Simulation summary

Calculations on CaNi$_{2}$P$_{2}$ (I4/mmm, No. 139) with r2SCAN yield a ρ$_{el}$-ph (T = 300 K, lowest-resistivity direction) of 9.62 μΩ cm.
With PBEsol, we obtain for SrHf$_{3}$P$_{4}$ (R$\bar{3}$m, No. 166) a ρ$_{el}$-ph (T = 300 K, lowest-resistivity direction) of 35.45 μΩ cm, a resistivity anisotropy ρ$_{max}$/ρ$_{min}$ of 1.74, a phonon-limited electrical resistivity at 77 K from the Ziman formula of 7.10 μΩ cm, a temperature coefficient of the phonon-limited resistivity at room temperature of 0.37 % per K, a τ$_{Drude}$(300 K) of 9.7 fs and a DFT-PBEsol intraband plasma frequency of 3.49 eV.